Crystal	Symmetry	Case	Method	Remark	Result
MnAlCrO4 spinel(001) slab	#74	terminated by a half layer of Mn, with 2 O and 2 Al beneath, from the bulk band edges	r2SCAN+U	-	IP 5.33 eV
Zn4SeS3	#160	antisite Se on the S sublattice, site 3a at 0 0 0.06, in the growth that favours it most	r2SCAN with HSE06 band edges	-	defect formation enthalpy with the Fermi energy at midgap 0.02 eV
beta-V4As3(001) slab	-	terminated by a half layer of V, with As beneath	DFT-r2SCAN	-	surface energy γ̄ (mean of top and bottom surfaces) 1.45 J/m^2; mean surface stress (fxx + fyy)/2 (tension positive) 0.0 N/m
Cu2ZnSnS4	Pmn21	Sn on Zn's site, in the growth that favours it most	r2SCAN with HSE06 band edges	further charges may be stable	E_f(q = +2, EF = E_VBM) 0.10 eV; E_f(q = +1, EF = E_VBM) 0.58 eV; E_f(q = 0, EF = E_VBM) 1.27 eV
AlPS4 (aluminum thiophosphate)	#112	As at the S position	r2SCAN+rVV10 with HSE06 band edges	-	charge-state transition level (0/+) referenced to the VBM 0.92 eV; charge-state transition level (0/+) under the CBM 2.80 eV; charge-state transition level (-/0) referenced to the VBM 2.13 eV; charge-state transition level (-/0) under the CBM 1.59 eV
PtF4 (platinum tetrafluoride)	#43	vacant F site, site 16b at 0.12 0.09 0.78	r2SCAN with HSE06 band edges	further charges may be stable	no. of unpaired e⁻ (charge 0) 1; no. of unpaired e⁻ (charge -1) 0.00
Co6GaAl5	Cmmm	(021) surface, ending in half a plane of Ga over Co	DFT-r2SCAN	-	isotropic surface stress f (tensile positive) 1.5 N/m
CuAlTe2 (copper aluminum telluride)	#122	vacant Te site	r2SCAN+rVV10 with HSE06 band edges	further charges may be stable	ZPL energy for electron capture by the 0 charge state 1.20 eV; lattice relaxation energy for electron capture by the 0 charge state 0.88 eV